1. LuPd$_2$Ge$_2$ (I4/mmm, tetragonal): PBEsol+SOC (remark: doubtful: it includes the strain energy of another functional's geometry) ΔE$_f$ -0.75 eV per atom
2. SrCa$_2$PbTe$_4$ (P2/m, monoclinic): r2SCAN-L ΔE$_f$ -1.53 eV per atom
3. YAlO$_2$S (P4mm, tetragonal): LDA ΔE$_f$ -3.10 eV per atom
4. BiGaSe3 (R3m): r2SCAN+rVV10 ΔE$_f$ -0.44 eV per atom
5. AgAlSnS4 (I-4): MACE-MPA-0 (machine-learned potential) ΔE$_f$ -0.59 eV per atom
6. Ca2SeH2 (P-3m1): r2SCAN+D4 ΔE$_f$ -1.29 eV per atom
7. SrSn4Se2S3 (Immm): PET-OMAD-S (machine-learned potential) ΔE$_f$ -0.77 eV per atom
8. AuAgSb$_4$ (P2/m, monoclinic): r²SCAN ΔE$_f$ 0.06 eV per atom
9. Zn2CdO3 (Cmc21): r²SCAN ΔE$_f$ -1.48 eV per atom
10. ScAgTe$_2$ (P$\bar{3}$m1, trigonal): PET-OMAD-S+D3(BJ) (machine-learned potential) ΔE$_f$ -0.78 eV per atom
11. Ba3SrPb2S8 (C2): PBEsol ΔE$_f$ -1.30 eV per atom
12. ReMoSSe$_3$ (P3m1, trigonal): HSE06+D3(BJ) ΔE$_f$ -0.52 eV per atom